A Zn atom (bonded to 4 O; to 5 O without the defect; 2.43 Å from the defect) at an O vacancy (charge +2; the missing O was bonded to 3 In and 2 Zn; nearest metals Zn at 2.2 Å, In at 2.4 Å, In at 2.4 Å, Zn at 2.4 Å and In at 2.6 Å) in amorphous In-Zn oxide (In:Zn = 1:2) was studied in LAK on r2SCAN geometries (remark: such values missed their lab check; a learned potential made the glass), where its ⁶⁷Zn quadrupole coupling C_Q (eQV_zz/h) equals 20.4 MHz. Within CCSD(T)//ωB97X-D3(BJ), the gas-phase ion-pair dissociation e⁻ + NBr2 → NBr⁺ + Br⁻ + e⁻ (remark: not checked against measurements) is found to have a thermodynamic threshold energy at 0 K of 8.61 eV. layered hexagonal (held flat) Al0.67Sc0.33N with Mg on 2.08% of the cation sites and Ti on 2.08% of the cation sites (stress-free, one quasi-random Al30Sc16TiMgN48 cell) was studied in HSE06 on r2SCAN+rVV10 geometries (remark: this method missed its lab check), where its computed E_gap (counting any defect levels) equals 2.7 eV. An In atom (bonded to 5 O at 2.03 to 2.18 Å) in amorphous indium zinc oxide with an atomic In:Zn ratio of 5:1 (defect-free, quenched sample 1) was studied in r2SCAN with semicore states (remark: such values missed their lab check, which had only other elements; a learned potential made the glass), where its nuclear quadrupole interaction constant C_Q(¹¹⁵In) equals -254 MHz. Within PBEsol on rescaled r2SCAN geometries (VASP), substitutional Y on the Ga site at the (111) extrinsic stacking fault in GaAs in #216 (charge 0, relative to its site in the bulk) (remark: not checked against measurements) is found to have a site energy at 1.2 Å from the fault center toward the anion face (cubic stacking) of -0.120 eV and a site energy ΔE in a hexagonal (h) stacking environment, 2.0 Å from the centre of the planar defect towards the cation-terminated face of -0.079 eV. the F-for-O substitution in amorphous In-Ga oxide with 2 In to every 1 Ga (at an O site originally bonded to Ga at 1.85 Å, In at 2.07 Å, In at 2.11 Å, Fermi level at the conduction band minimum, against ½F2 and ½O2) was studied in HSE06 (relaxed in HSE06) (remark: a learned potential made the glass; not checked against measurements; one site in one model; may include the glass's own relaxation), where its formation energy in charge state +1 equals -0.79 eV and its formation energy in charge state -1 equals 1.41 eV. the gas-phase reaction Al(C2H5)2F → Al(C2H5)(CH2)F + CH3 was studied in ωB97M(2)//PBE0-D3(BJ) (remark: not checked against measurements), where its reaction enthalpy at 298 K equals 348.9 kJ mol⁻¹. Pca2₁ Hf0.5Zr0.5O2 with 6.25% Ti on the cation sites ((111) film at 0% biaxial strain, one quasi-random Hf15Zr15Ti2O64 cell, uniform polarization reversal with the polar and spacer layers swapping roles) was studied in DFT-r2SCAN (remark: not checked against measurements), where its ΔE(reversed − initial), same dopant site occupancy equals 0.0 meV per formula unit and its Ps along c (ΔP/2) equals 50.3 μC cm⁻².